crystal, symmetry, system, functional, remark, work function [eV]
Y2Pt2In3, C2/m, "(100) surface, 9.5 Å film", HISS+SOC, -, 3.82
CrTiHfN₃, #156, "(112̄0) surface plane, 6.1 Å thick film", GGA-PBEsol, not the ground state, 3.53